Simulation summary

Ti2AlC in P63/mmc, P migration by the interstitial mechanism, in the fastest direction, within the (001) plane, under 1 bar of P2, as if the solution stayed dilute and no compound formed
functional: PBEsol + harmonic transition-state theory on rescaled r²SCAN geometries and vibrations
remark: not checked against measurements; beyond the dilute limit, so only a formal value
log10 permeability in atoms/(m·s) at 100 °C: 34.9
log10 permeability in atoms/(m·s) at 400 °C: 27.3
log10 permeability in atoms/(m·s) at 800 °C: 23.8

monoclinic HfO2, In(Hf)-Ta(Hf), in its lowest form at each charge
functional: DFT-HSE06
remark: not checked against measurements
hydrostatic strain-induced shift in formation energy for charge state q = 0 at ΔV/V = -1.5%: -18 meV
hydrostatic strain-induced shift in formation energy for charge state q = 0 at ΔV/V = +1.5%: 14 meV
change in defect formation energy at -2% biaxial strain in the (001) plane for charge state 0: -90 meV
change in defect formation energy at +2% biaxial strain in the (001) plane for charge state 0: 48 meV
ΔEf (q = 0) at -1% strain under uniaxial stress along [100]: -9 meV
ΔEf (q = 0) at +1% strain under uniaxial stress along [100]: 7 meV

OH-terminated anatase TiO2(001) (4.7 terminal OH nm⁻²), surface Ti atom (bonded to 5 O, and to O of the adsorbate; 1.6 Å below the adsorbate-free surface's top heavy atom; Ti-O 1.85 to 2.04 Å, Ti-adsorbate O 2.01 Å) beside the adsorbed product of the step OH* + MeSO3H → O3SMe* + H2O, coverage 0.78 per nm²
functional: HSE06 ΔSCF on r²SCAN+rVV10 geometries
remark: its lab check passed, but had no case like this; the real surface's full reconstruction is left out; the product may have lower forms; less sure for a transition metal in a compound
Ti 2p3/2 core-level shift with respect to the substrate line: 0.15 eV

chd(ads) → cyclo[CH2CHCHCHCHCH](ads) + H(ads) on Br-precovered Mo(110) (5.3 Br per nm²), 1.12 nm² cell, chd: 1,3-cyclohexadiene
functional: RPBE//rev-vdW-DF2
remark: the layer rearranges into a higher form than its reference, and a lower one may exist; any barrier to entering the layer is left out
apparent activation barrier, referenced to the gas-phase reactant: 0.98 eV

Mo substituting for Cu at the (112)[1-10] symmetric tilt grain boundary in θ-CuAl2, one solute atom per 0.83 nm²
functional: DFT-r2SCAN
remark: not checked against measurements
segregation energy at the most stable site, relative to a substitutional site in bulk CuAl2 (negative = favorable segregation): -1.16 eV

amorphous 2:3:1 indium-gallium-zinc oxide, Ga atom (neighbours O at 1.88, 1.92 and 1.95 Å; H at 1.51 Å; nearest metal Ga at 3.05 Å; 1.51 Å from the defect) at an O vacancy holding one H (charge -1; as H on metal; the missing O was bonded to 2 In and 2 Ga; nearest metals In at 1.6 Å, In at 2.1 Å, Ga at 2.2 Å, Ga at 2.3 Å and Zn at 3.4 Å)
functional: HSE06 on r²SCAN geometries
remark: such values missed their lab check; a learned potential made the glass; metals trap two of the electrons, and in HSE06 such forms are almost never as stable as charge +1; the sign means little, as η is near 1
⁷¹Ga QCC (C_Q): -36.5 MHz
quadrupole asymmetry parameter η: 0.93

Al(CH3)2Cl adsorbed on Al-terminated Al3Ti(110) precovered with 10.0 Cl per nm², 1.4 nm² cell
functional: RPBE//rev-vdW-DF2
remark: the same calculation in rev-vdW-DF2 missed its lab check on clean surfaces; the surface itself rearranges; the layer rearranges into a lower form than its reference; an adsorbed state may be short-lived; an adsorbate has partly split; may include a further rebuilding of the surface
weakening of adsorption relative to the clean surface (positive if weaker): 4.84 eV

AlH2(Me-amd) adsorbed on Al-terminated Ni2Al3(10-11), Me-amd: N,N'-dimethylacetamidinate
functional: rev-vdW-DF2
shortest bond from adsorbate Al to surface Al: 2.54 Å
smallest bond length between N of the adsorbate and Al of the surface: 2.00 Å
smallest bond length between C of the adsorbate and Al of the surface: 2.08 Å
smallest bond length between H of the adsorbate and Al of the surface: 1.75 Å
Al–N bond distance in the adsorbate: 2.00 Å
longest carbon-nitrogen bond length in the adsorbate: 1.52 Å

hydroxylated monoclinic ZrO2(-111), with 4.5 bridging OH per nm², surface Zr atom (bonded to 5 O, and to O of the adsorbate; 1.2 Å below the adsorbate-free surface's top heavy atom) beside intact adsorbed CF3COOH, coverage 0.75 per nm²
functional: HSE06 ΔSCF on r²SCAN+rVV10 geometries
remark: its lab check passed, but had no case like this; its calibration, in a metal, may not carry over; at best metastable, as a reacted form is lower; a bond of the surface opens; less sure for a transition metal in a compound
EB(Zr 3d5/2) (adsorbate-free surface E_vac = 0, calibrated to one experimental line): 186.48 eV

H-terminated Si(001)-(2×1) under −3.0% biaxial strain, neutral Bi atom on Si's site, 2.22 nm² cell
functional: HSE06-D3(BJ)//r²SCAN+rVV10
remark: its k-points omit Γ, so the gap may be too wide
computed gap of the thin slab with its surface states (with Bi in the top atomic layer, without that site's H): 1.55 eV
highest occupied level of the slab (with Bi in the top atomic layer, without that site's H, relative to vacuum): -5.07 eV
lowest unoccupied level of the slab (with Bi in the top atomic layer, without that site's H, relative to vacuum): -3.52 eV

Si–N bond scission by N(CH3)4⁺/OH⁻ in water for the Si(NHSiH3)2(NH2)-NHSiH3 cluster model of silicon nitride, 3 further explicit waters, etchant at 1 mol/L, its parts already together, associative path
functional: r²SCAN-D4/SMD//B3LYP-D4
remark: this method missed its lab check; ωB97M-V's Si-N barriers are far below those from measured etch rates
activation free energy at 25 °C (largest rise from the reactants or any earlier minimum): 45.3 kJ/mol
lg(k/s⁻¹) per bond from Eyring theory at 25 °C and c(preassociated etchant) = 1 mol/L: 4.9

perovskite-phase SrTiO3 with 2 erbium substituted for titanium and 1 oxygen vacancy for every 8 formula units, lowest arrangement found, stress-free, space group P1
functional: DFT-PBEsol
remark: not checked against measurements
softest optical mode frequency at Γ (39 atoms per cell, LO-TO splitting not included): 47 1/cm
highest optic-mode wavenumber at the Brillouin-zone centre (cell of 39 atoms, LO–TO splitting omitted): 816 1/cm

bulk Fe in Im-3m, etch reaction Fe(s) + 2 HCl(g) + 2 pyridine(g) → FeCl2(py)2(g) + H2(g) (py = pyridine)
functional: rev-vdW-DF2//r²SCAN+rVV10
remark: only r2SCAN+rVV10 has a lab check's verdict
overall reaction energy per atom removed: -1.42 eV

Cs adatom on a free-standing 1T-HfS2 monolayer with a nearest-neighbour S divacancy across the layer, one vacancy in the top and one in the bottom face
functional: HSE06+rVV10 on r²SCAN+rVV10 geometries
remark: not checked against measurements
penetration barrier through the sheet from the landing site: 3.73 eV

initially bare Si(111), with adatoms and rest atoms (2×2), after adsorbing 5.2 I per nm², 1.53 nm² cell
functional: HSE06//r²SCAN+rVV10
remark: a rebuilt layer, which a real surface needn't reach; r2SCAN+rVV10 missed its lab check on level shifts
valence band maximum of the slab's upper half relative to vacuum: -5.67 eV
lowest unoccupied eigenvalue of the upper half of the slab, aligned to the vacuum level: -4.07 eV

SiCl adsorbed on Ni-terminated δ-Ni2Si(100) (axes b < a < c) precovered with 3.8 SiCl per nm², 1.05 nm² cell
functional: rev-vdW-DF2
remark: this method missed its lab check on clean surfaces
formation energy w.r.t. SiH4(g) + HCl(g) + H2(g): -1.97 eV
weakening of adsorption relative to the clean surface (positive if weaker): -0.22 eV

a Ge dangling bond (backed by two Ge and one O) near the interface of Al2O3 on Ge(001), 0.9 Å into the Ge from interface 1, the upper (001) face of Ge against Al2O3, total charge 0, reaction: Ge• + HF → Ge-F + H
functional: HISS + transition-state theory with a kT/h prefactor
remark: one path at one site in one model; the released atom ends up bonded, not free; the products have a lower arrangement; not checked against measurements
zero-point-corrected log10 of the reverse reaction rate in s⁻¹ at 125 °C: -0.9
zero-point-corrected log10 of the reverse reaction rate in s⁻¹ at 400 °C: 5.0

Si cluster model Si(SiH3)2F-H undergoing Si-H oxidation by aqueous ClO⁻, 3 further explicit waters, etchant at 1 mol/L, multistep oxidation
functional: PBE0-D3(BJ)/SMD//B3LYP-D4
remark: this method missed its lab check; only the oxidant's O transfer was searched, and its Cl transfer may be much faster
activation free energy at 25 °C (largest rise from the reactants or any earlier minimum): 40.6 kJ/mol
base-10 logarithm of the per-bond Eyring rate in s⁻¹ at 25 °C and an etchant concentration of 1 mol L⁻¹: 5.7

isolated slab with 6 metal-atom layers built from bulk P21/c ZrO2 in the (-111) orientation, bare, doped with 2 Ga for Zr and 1 O vacancy per 44 Å² cell, dopants in the second cation layer
functional: LDA on r²SCAN+rVV10 geometries
remark: not checked against measurements
solution energy per Ga, taking up β-Ga2O3 and giving off monoclinic ZrO2: 1.021 eV per Ga
ΔE_vac(doped) − ΔE_vac(undoped) with ΔE_vac taken as dopant-side face minus far face: 0.11 eV

amorphous In2O3, In atom (bonded to 5 O; 2.66 Å from the defect) at interstitial H (charge -1; as a hydroxyl; nearest metals In at 2.6 Å, In at 2.7 Å, In at 2.8 Å, In at 2.8 Å and In at 2.9 Å)
functional: DFT-r2SCAN
remark: not checked against measurements; a learned potential made the glass; metals trap two of the electrons, and in HSE06 such forms are almost never as stable as charge +1; includes a lasting rearrangement of the glass; without the cell's charged background, about 0.2 eV higher per unit of positive charge; with the core hole its sign may differ
initial-state contribution to the In 1s binding energy shift from the average over In atoms in the defect-free film: 0.13 eV
initial-state ΔBE(In 1s) vs. the same atom without the defect: 0.41 eV

polar orthorhombic (Pca21) HfO2 with Tm on 6.25% of the cation sites and compensating vacancies on 1.56% of the O sites, stress-free, one quasi-random Hf30Tm2O63 cell
functional: DFT (LDA)
remark: not checked against measurements
Hill bulk modulus, BH: 232 GPa
arithmetic mean of the Voigt and Reuss shear moduli: 111 GPa

gas-phase dissociation Zr(NMe2)3(O2CH) → Zr(NMe2)2(O2CH) + NMe2
functional: PBE0-D3(BJ)//ωB97X-D3(BJ)
remark: not checked against measurements
BDE(0 K): 3.63 eV

wurtzite GaN in P63mc, Be on Ga's site next to a vacancy of N, charge +2, atom: Ga with 3 N at 1.86 to 1.87 Å, 2.3 Å from the defect
functional: r²SCAN ΔSCF
remark: such values missed their lab check, which had only other elements
Ga 2p core-electron binding energy shift (ΔCEBE) relative to the pristine lattice: 1.62 eV
Ga 2p BE shift due to initial-state effects, relative to the perfect lattice: 1.74 eV
final-state contribution to the Ga 2p core-level shift relative to the perfect crystal: -0.12 eV

amorphous 1:3:2 indium-gallium-zinc oxide, O atom (bonded to 3 Ga; 1.80 Å from the defect) at an O vacancy (charge 0; the missing O was bonded to 3 Ga; nearest metals Ga at 1.6 Å, Ga at 2.5 Å, Zn at 2.6 Å, Ga at 2.6 Å and Ga at 3.3 Å)
functional: HSE06 on r²SCAN geometries
remark: such values missed their lab check; a learned potential made the glass
nuclear quadrupole coupling constant C_Q of ¹⁷O: 5.62 MHz